Formula, Space group, Method, Result
Ca₂LaRuO₆, No. 2, r²SCAN shifted to the HSE06 gap, "principal index of refraction at λ = 589 nm with vibration direction 36° from c 2.27; n (λ = 589 nm, E at 50° to a) 2.31; refractive index at 589 nm for light polarized at 38° to b 2.35"
Pd₄AuAs, No. 12, DFT-r2SCAN, average volume of palladium atoms by Bader partitioning 15.5 Å^3; average volume of gold atoms by Bader partitioning 18.2 Å^3; average volume of arsenic atoms by Bader partitioning 13.9 Å^3
Na₂Pt(SeO₃)₂, No. 12, DFT-r2SCAN, electron effective mass along b 0.69 m_e; me* at 4° from the ab-plane normal 2.1 m_e; electron effective mass along a direction 4° from [100] 3.8 m_e
NdAgAs₂, No. 129, DFT-r2SCAN, EF-referenced center of mass of the occupied As 4p partial DOS -2.53 eV
Gd₆CoCl₁₀, No. 2, r²SCAN+rVV10, VB1–VB2 splitting in the spin channel of the VBM 0.06 eV
YPdSn, No. 189, DFT-r2SCAN, product of resistivity and electron mean free path along the least favourable axis 25.3 ×10⁻¹⁶ Ω m²
NiCr3S6, R-3, DFT-r2SCAN, net magnetic moment μ 0.64 Bohr magnetons per atom
TiVMo₃, No. 63, DFT-r2SCAN, average Ti Bader charge 1.08 e; average V Bader charge 0.65 e; average Mo Bader charge -0.58 e
Na₂TiCl₆, No. 148, r²SCAN+rVV10, Ti NQCC (absolute value) 0.469 MHz; position of the highest-frequency peak in the titanium NQR spectrum 0.101 MHz; Vzz at the Cl nucleus 7.90 ×10²¹ V/m²; EFG asymmetry parameter η at the Cl site 0.01; Cl NQCC (absolute value) 15.6 MHz; position of the highest-frequency peak in the chlorine NQR spectrum 7.80 MHz
Sr2Pt9Al16, Immm, DFT-r2SCAN, reflectance at 450 nm 41 %; reflectance at 550 nm 52 %; reflectance at 633 nm 61 %; reflectance at 650 nm 63 %
YInSn, P3m1, DFT-r2SCAN, "abs. cross section per particle volume (small sphere in water, 400–700 nm) 10 μm²/μm³; abs. cross section per particle volume (small sphere in water, 700–1350 nm) 5.1 μm²/μm³"
La₃Cu₂Ag, No. 164, DFT-r2SCAN, silver 4d occupation number per atom 9.7; EF-referenced center of mass of the occupied Ag 4d partial DOS -5.21 eV